DFT results

wurtzite-type Al0.75Sc0.25N(0001) capacitor with Zr-terminated ZrN(111) electrodes at zero bias, 8-cation-layer monodomain film, minority cations ordered in zigzag chains, sharp interfaces, NaCl-type ZrN electrodes strained to the film lattice, layer index increasing in the direction of the polarization / r²SCAN+rVV10 (remark: not checked against measurements) / Fermi-level density of states of cation layer 7 0.0054 per eV per cation / Fermi-level density of states of cation layer 8 0.030 per eV per cation
a shorted capacitor of polar (Pca21) ZrO2 (001) between W(110) electrodes, 8 cation planes thick, bcc W strained to fit the film, abrupt single-domain model, polarization counted from cubic fluorite, planes counted from the interface that the polarization points away from / r²SCAN+rVV10 (remark: not checked against measurements) / Fermi-level density of states of cation layer 7 0.0079 per eV per cation / Fermi-level density of states of cation layer 8 0.19 per eV per cation
wurtzite-type Al0.67Sc0.33N(0001) capacitor with Ru-terminated RuAl(001) electrodes at zero bias, 8 cation planes thick, ordered alloy with zigzag chains of the rarer cation, CsCl-type RuAl strained to fit the film, abrupt single-domain model, planes counted from the interface that the polarization points away from / r²SCAN+rVV10 (remark: not checked against measurements; the electrode is strained by up to 5.5%) / Fermi-level density of states of cation layer 7 0.0083 per eV per cation / Fermi-level density of states of cation layer 8 0.034 per eV per cation
wurtzite-type Ga0.67Sc0.33N(0001) capacitor with N-terminated TiN(111) electrodes at zero bias, 8-cation-layer monodomain film, minority cations ordered in zigzag chains, sharp interfaces, NaCl-type TiN electrodes strained to the film lattice, layer index increasing in the direction of the polarization / r²SCAN+rVV10 (remark: not checked against measurements) / Fermi-level density of states of cation layer 7 0.0020 per eV per cation / Fermi-level density of states of cation layer 8 0.0083 per eV per cation
short-circuited NiAl/BaTiO3/NiAl (001) heterostructure with Ni-terminated NiAl and with BaTiO3 in the tetragonal P4mm phase, 16 cation planes thick, ending in TiO2 below and BaO above, CsCl-type NiAl strained to fit the film, abrupt single-domain model, polarized toward the top interface, reached by spontaneous reversal from the opposite polarity, planes counted from the interface that the polarization points away from / r²SCAN+rVV10 (remark: not checked against measurements) / Fermi-level density of states of cation layer 7 6.3e-05 per eV per cation / Fermi-level density of states of cation layer 8 6.6e-07 per eV per cation / Fermi-level density of states of cation layer 9 1.4e-05 per eV per cation / Fermi-level density of states of cation layer 10 2.8e-07 per eV per cation / Fermi-level density of states of cation layer 11 7.7e-05 per eV per cation / Fermi-level density of states of cation layer 12 4.9e-06 per eV per cation
wurtzite-type Al0.67Sc0.33N(0001) capacitor with N-terminated TiN(111) electrodes at zero bias, 8-cation-layer monodomain film, minority cations ordered in zigzag chains, sharp interfaces, NaCl-type TiN electrodes strained to the film lattice, layer index increasing in the direction of the polarization / r²SCAN+rVV10 (remark: not checked against measurements; the electrode is strained by up to 5.6%) / Fermi-level density of states of cation layer 7 0.0013 per eV per cation / Fermi-level density of states of cation layer 8 0.0041 per eV per cation
a shorted capacitor of wurtzite Al0.67Sc0.33N (0001) on Pt(111) and under Al(111), 8 cation planes thick, ordered alloy with zigzag chains of the rarer cation, fcc Pt and fcc Al strained to fit the film, abrupt single-domain model, polarized toward the top interface, planes counted from the interface that the polarization points away from / r²SCAN+rVV10 (remark: not checked against measurements) / Fermi-level density of states of cation layer 7 0.0054 per eV per cation / Fermi-level density of states of cation layer 8 0.039 per eV per cation
a shorted capacitor of tetragonal (P4mm) KNbO3 (001) between NiO2-ended LaNiO3(001) electrodes, 17 cation planes thick, ending in KO, cubic perovskite LaNiO3 strained to fit the film, abrupt single-domain model, planes counted from the interface that the polarization points away from / r²SCAN+rVV10 (remark: not checked against measurements) / Fermi-level density of states of cation layer 7 0.0013 per eV per cation / Fermi-level density of states of cation layer 8 0.00023 per eV per cation / Fermi-level density of states of cation layer 9 0.00031 per eV per cation / Fermi-level density of states of cation layer 10 0.00012 per eV per cation / Fermi-level density of states of cation layer 11 4.2e-05 per eV per cation / Fermi-level density of states of cation layer 12 0.00055 per eV per cation
shorted PbTiO3 FeCAP (P4mm phase, (001) orientation) with RuO2-terminated SrRuO3(001) on both sides, 17 cation layers, PbO-terminated, -3% biaxial strain, cubic perovskite SrRuO3 strained to match the film, abrupt interfaces, single domain, layers numbered from the interface the polarization points away from / r²SCAN+rVV10 (remark: not checked against measurements) / Fermi-level density of states of cation layer 7 1.6e-07 per eV per cation / Fermi-level density of states of cation layer 8 1.1e-07 per eV per cation / Fermi-level density of states of cation layer 9 8.2e-07 per eV per cation / Fermi-level density of states of cation layer 10 1.1e-06 per eV per cation / Fermi-level density of states of cation layer 11 1.1e-05 per eV per cation / Fermi-level density of states of cation layer 12 3.5e-05 per eV per cation
wurtzite-type Zn0.67Mg0.33O(0001) capacitor with N-terminated NbN(111) electrodes at zero bias, 8-cation-layer monodomain film, minority cations ordered in zigzag chains, sharp interfaces, NaCl-type NbN electrodes strained to the film lattice, layer index increasing in the direction of the polarization / r²SCAN+rVV10 (remark: not checked against measurements; an electrode reconstructed) / Fermi-level density of states of cation layer 7 0.00061 per eV per cation / Fermi-level density of states of cation layer 8 0.0096 per eV per cation
zero-bias MIM junction of FE Hf0.5Zr0.5O2(001) (Pca2_1) with W(110) on both sides, 8 cation planes thick, ordered alloy, bcc W strained to fit the film, abrupt single-domain model, polarization counted from cubic fluorite, with W in place of all the outermost cations and 1 O added for each outermost cation at its top interface, polarized away from the top interface, planes counted from the interface that the polarization points away from / r²SCAN+rVV10 (remark: not checked against measurements; the film became distorted at an interface) / Fermi-level density of states of cation layer 7 0.0085 per eV per cation / Fermi-level density of states of cation layer 8 0.21 per eV per cation
short-circuited Pd(001)/BaTiO3(001)/Pd(001) capacitor with a tetragonal P4mm film, 16 cation planes thick, ending in TiO2 below and BaO above, fcc Pd strained to fit the film, abrupt single-domain model, polarized toward the top interface, planes counted from the interface that the polarization points away from / r²SCAN+rVV10 (remark: not checked against measurements) / Fermi-level density of states of cation layer 7 8.7e-06 per eV per cation / Fermi-level density of states of cation layer 8 1.2e-07 per eV per cation / Fermi-level density of states of cation layer 9 2e-06 per eV per cation / Fermi-level density of states of cation layer 10 4.2e-08 per eV per cation / Fermi-level density of states of cation layer 11 3.1e-05 per eV per cation / Fermi-level density of states of cation layer 12 1.8e-06 per eV per cation